First-principles data

r2SCAN meta-GGA predicts that YFe₂Sn₂ [I4/mmm] has a density of states within about 0.2 eV of the Fermi level of 0.401 states/eV per atom, a spin polarisation near the Fermi level of -44.96 % and a largest spin moment on one atom of 2.916 μB.
DFT (PBEsol) predicts that NiCo₄Ge₂ [R3̄m] has a density of states within about 0.2 eV of the Fermi level of 1.033 states/eV per atom, a spin polarisation near the Fermi level of -30.14 % and a largest spin moment on one atom of 0.588 μB.
r2SCAN+rVV10 gives Ca₂Ir₂Al [Immm] a density of states within about 0.2 eV of the Fermi level of 0.399 states/eV per atom.
DFT (PBEsol) predicts that MoB₃ (molybdenum triboride) [R3̄m] has a density of states within about 0.2 eV of the Fermi level of 0.117 states/eV per atom, a shear modulus (Hill average) of 230.5 GPa, a Young's modulus (Hill average) of 543.8 GPa, an elastic constant C11 of 617.8 GPa, an elastic constant C12 of 110.7 GPa and an elastic constant C13 of 166.8 GPa.
r2SCAN meta-GGA gives RhCu5 [Amm2] a density of states within about 0.2 eV of the Fermi level of 0.579 states/eV per atom and an energy relative to the C2/m structure of 23.46 meV/atom.
r2SCAN meta-GGA gives MnFe₂ [Cmcm] a density of states within about 0.2 eV of the Fermi level of 1.140 states/eV per atom, a shear modulus (Hill average) of 189.2 GPa, a Young's modulus (Hill average) of 474.6 GPa, a Poisson's ratio (Hill average) of 0.254, a longitudinal speed of sound in a polycrystal of 7.897 km/s and a transverse speed of sound in a polycrystal of 4.534 km/s.
vdW-DF-cx predicts that CoPtPd₂Si₄ [Pm] has a density of states within about 0.2 eV of the Fermi level of 0.276 states/eV per atom.
DFT (PBEsol) gives C15b MgYNi₄ a density of states within about 0.2 eV of the Fermi level of 0.856 states/eV per atom.
HSE06 hybrid DFT gives ReB3 [R-3m] a density of states within about 0.2 eV of the Fermi level of 0.222 states/eV per atom.
DFT (PBEsol) gives NiAs-type IrSn [P63/mmc] (-0.75% biaxial strain in the (11-20) plane) a density of states within about 0.2 eV of the Fermi level of 0.400 states/eV per atom, a mean Fermi velocity of 7.655 10⁵ m/s, an energy relative to the unstrained cell of 1.903 meV/atom and a mean in-plane stress, positive in tension of -1.808 GPa.
DFT-LDA predicts that CoPt₇Si₂ [I4/mmm] has a density of states within about 0.2 eV of the Fermi level of 0.847 states/eV per atom, a spin polarisation near the Fermi level of -54.39 % and a largest spin moment on one atom of 2.083 μB.
mBEEF predicts that La₂Cu₃ZnSn₄ [P4̄m2] ((001) plane strained biaxially by +1.5%, remaining dimensions unchanged) has a density of states within about 0.2 eV of the Fermi level of 0.290 states/eV per atom.
vdW-DF-cx predicts that Ba₂PdO₃ [Immm] has a density of states within about 0.2 eV of the Fermi level of 0.152 states/eV per atom.
r2SCAN meta-GGA predicts that Sn₃Be₂Se₄Te [R3m] (keeping the Cd₃Be₂Se₄Te lattice) has a density of states within about 0.2 eV of the Fermi level of 0.261 states/eV per atom.
HSE12s gives hcp lanthanum [P6₃/mmc] a density of states within about 0.2 eV of the Fermi level of 1.646 states/eV per atom, a mean Fermi velocity of 3.015 10⁵ m/s, a shear modulus (Hill average) of 12.30 GPa, a Young's modulus (Hill average) of 31.83 GPa, an elastic constant C11 of 43.29 GPa and an elastic constant C12 of 13.86 GPa. In experiments on La (dhcp, P63/mmc), the shear modulus is 14.9 GPa. In experiments on La (hcp, P63/mmc), the Young's modulus is 37.5 GPa.
DFT (PBEsol) predicts that Ti₃Co₄ [I4/mmm] has a density of states within about 0.2 eV of the Fermi level of 1.203 states/eV per atom, a spin polarisation near the Fermi level of -39.79 %, a shear modulus (Hill average) of 67.01 GPa, a Young's modulus (Hill average) of 177.7 GPa, an elastic constant C11 of 232.3 GPa and an elastic constant C12 of 149.6 GPa.